DFT results

Task: estimate the LDA result for the neutral H interstitial in SrMgCu2Si2 (space group P-3m1) (24-atom simulation cell).
Answer: density of states within about 0.4 eV of the Fermi energy 0.362 states/eV per atom

Q: What does r2SCAN give for a Ni-for-Ge substitution (6-fold site) in titanite-type CaGe2O5 (space group C2/c) (sublattice concentration 1/8)?
A: The substitution energy E_sub is 3.61 eV.

Task: estimate the r2SCAN result for CoNiCu2 (space group P3m1).
Answer: bulk modulus 186 GPa

Task: estimate the EAM (force field) result for Ag3Cu (space group P4/nmm).
Answer: bulk modulus 115 GPa

Task: estimate the r²SCAN+rVV10 result for a N-for-O substitution (site 4 of 7) in Na2ZrGe2O7 (space group P-1) (sublattice concentration 1/14) (remark: doubtful: it includes the strain energy of another functional's geometry).
Answer: substitution energy E_sub 5.02 eV

Task: estimate the PBEsol result for LaFeCoB2 (1 0 0) (space group I-4m2) (5.4 Å thick film) (remark: doubtful: this method may have relaxed the cell to another structure than the given one).
Answer: density of states within about 0.2 eV of the Fermi energy 0.949 states/eV per atom

Task: estimate the HSE06 result for La5Co2Sn (space group Fmmm).
Answer: density of states within about 0.4 eV of the Fermi energy 0.775 states/eV per atom

Q: What does PBEsol give for La3RhAg2In3 (space group P-62m)?
A: The formation energy per atom is -0.53 eV/atom.

Task: estimate the PBEsol+DMFT result for L12 VPd3 (1 1 1) (4.4 Å thick film).
Answer: maximum PM-phase persistent d-shell moment 2.068 Bohr magnetons and highest instantaneous on-site magnetic moment of the d electrons 2.653 Bohr magnetons

Q: What does PBEsol+D3(BJ) give for Ga7P2As2Sb3 (space group Cm)?
A: The theoretical ε(lowest unoccupied) − ε(highest occupied) is 0.000 eV.

Task: estimate the r2SCAN result for an In-for-Al substitution in Nb4AlC2 (space group Cmcm) (sublattice concentration 1/4).
Answer: lattice parameter a 3.302 Å, length of lattice vector b 10.67 Å, unit-cell parameter c 11.34 Å, doped-site bond distance d_avg, averaged over the 6 nearest neighbours 2.747 Å and atomic volume change ΔΩ/Ω_0 1.589 %

Task: estimate the BLYP result for RhCu2 (0001) (space group P-3m1) (12.5 Å thick film).
Answer: work function Φ 4.68 eV

Task: estimate the MACE-MPA-0 (machine-learned potential) result for a Mo-for-Si substitution in MgCu2SiS4 (space group Pmn2_1) (sublattice concentration 1/4).
Answer: substitution energy E_sub 1.51 eV

Task: estimate the optB88-vdW result for LaIrAl (0 1 0) (space group Pnma) (8.5 Å thick film).
Answer: work function Φ 3.13 eV

Q: What does r2SCAN give for Cu2GeS3 (space group Fdd2)?
A: The lattice parameter a is 7.462 Å, the length of lattice vector b is 22.41 Å and the unit-cell parameter c is 10.48 Å.

Q: What does r2SCAN give for NiPd5InSn (space group Amm2)?
A: The formation energy per atom is -0.39 eV/atom.